Rb2HfTe3 [C2/m] by hybrid DFT (HSE06) → theoretical band gap 2.12 eV
ScMoN2 [Pnma] by revTPSS → volume 10.6 Å³/atom
K2Ni(CN)2 [P42/mnm] by hybrid DFT (HSE06) → theoretical least direct gap 2.33 eV
alpha-Ag3VO4 by DFT (r2SCAN) → energy of formation -1.26 eV/atom
PrLuO2I2 [P4mm] by DFT (r2SCAN) (remark: 4f moments left out) → net moment 0.00 μB/atom
MgGa3GeP5 [I-42d] by DFT (r2SCAN) → volume 20.9 Å³/atom
Hg2Zn3GeP2Se4 [P-4m2] by hybrid DFT (HSE06) → theoretical least direct gap 0.52 eV, theoretical band gap with spin-orbit coupling 0.47 eV
CuPd(HCO3)(NO3)3 [P-1] by r2SCAN+U+rVV10 → largest atomic moment 0.72 μB, magnetisation 0.00 T, lead of parallel spins over the best other order -2 meV per magnetic atom
KScMo12S26 [P-6] by DFT (r2SCAN) → shear modulus 16 GPa, Young's modulus 41 GPa
K2Pb(OH)6 [R-3] by r2SCAN+rVV10 → net moment 0.00 μB/atom
NaIrS2 [R-3m], (0001) surface, another cut by r2SCAN+rVV10 (remark: may be polar) → surface energy 1.30 J/m2
Ti4SiB6 [P-6m2], element: Si by DFT (r2SCAN) → surface energy of the lowest termination of the easiest face 2.64 J/m², work function of the lowest termination of the easiest face 5.06 eV, share of Si in the easiest face as seen from above 87 %